First-principles data

[r²SCAN+rVV10] vacuum-separated ZrO₂ (110) slab containing 8 cation planes and constructed from the non-centrosymmetric orthorhombic structure (space group Pca2_1), polar axis along c, under +1.5% biaxial strain, clean surfaces (remark: not checked against measurements; the k-mesh can miss a band edge): average ionization potential of the two surfaces = 5.97 eV, E_vac − E_CBM averaged over both faces = 1.90 eV, calculated band gap (counting any surface states) = 4.1 eV
[HSE06 on r²SCAN+rVV10 geometries] a free-standing (110) film of 8 cation layers cut from anatase (I41/amd) TiO2, bare (remark: not checked against measurements; the k-mesh can miss a band edge): average ionization potential of the two surfaces = 8.02 eV, E_vac − E_CBM averaged over both faces = 3.93 eV, calculated band gap (counting any surface states) = 4.1 eV
[one-shot HSE06 on r²SCAN+rVV10 orbitals and geometries] vacuum-separated Hf₀.₅Zr₀.₅O₂ (110) slab containing 8 cation layers and constructed from the monoclinic structure (space group P21/c), alternating Hf/Zr layers, 2 substitution(s) of 2 F for one O per 38 Å² cell on each side (remark: this method missed its lab check; the k-mesh can miss a band edge): bulk-referenced ionization potential on the side with the higher vacuum level = 10.51 eV, bulk-referenced IP of the surface with the lower vacuum energy = 10.44 eV
[one-shot HSE06 on r²SCAN+rVV10 orbitals and geometries] a free-standing (110) film of 10 cation layers cut from rock salt (Fm-3m) MgO, 2×2 cell, with 2 HCl taken up on each face per 50 Å² cell (remark: not checked against measurements; sensitive to the arrangement of H; the k-mesh can miss a band edge): average ionization potential of the two surfaces = 8.24 eV, E_vac − E_CBM averaged over both faces = 2.86 eV, calculated band gap (counting any surface states) = 5.4 eV
[r²SCAN+rVV10] vacuum-separated HfO₂ (010) slab containing 6 cation layers and constructed from the monoclinic structure (space group P21/c), 2×1 surface cell, no adsorbates (remark: not checked against measurements; the k-mesh can miss a band edge): average ionization potential of the two surfaces = 8.35 eV, E_vac − E_CBM averaged over both faces = 3.96 eV, calculated band gap (counting any surface states) = 4.4 eV
[one-shot HSE06 on r²SCAN+rVV10 orbitals and geometries] free-standing α-Al₂O₃(112̄0) slab (corundum, R3̄c) with 6 cation layers, indices for (a, b, c) = (4.8, 4.8, 13.0) Å, 1 H₂O(ads) per 36 Å² on each side (remark: not checked against measurements; sensitive to the arrangement of H; the k-mesh can miss a band edge): average ionization potential of the two surfaces = 7.38 eV, E_vac − E_CBM averaged over both faces = 1.48 eV, calculated band gap (counting any surface states) = 5.9 eV
[HSE06 on r²SCAN+rVV10 geometries] freestanding AlN thin film with (101̄0) orientation and 6 cation layers derived from the wurtzite structure (P63mc), zero adsorbate coverage (remark: not checked against measurements; the k-mesh can miss a band edge): average ionization potential of the two surfaces = 6.33 eV, E_vac − E_CBM averaged over both faces = 2.36 eV, calculated band gap (counting any surface states) = 4.0 eV
[HSE06 on r²SCAN+rVV10 geometries] freestanding GaN thin film with (0001) orientation and 2 cation layers derived from the wurtzite structure (P63mc), 3 H⁺ on the negative surface balanced by as many OH⁻ on the positive surface, adsorbed in a 35 Å² (2×2) cell (remark: not checked against measurements; sensitive to the arrangement of H; the k-mesh can miss a band edge): IP of the P+ surface = 7.35 eV, ionization energy of the negative polar surface = 4.92 eV, E_vac − E_CBM at the positive polar face = 4.05 eV, electron affinity (EA) on the face with negative polarisation charge = 1.63 eV, calculated band gap (counting any surface states) = 3.3 eV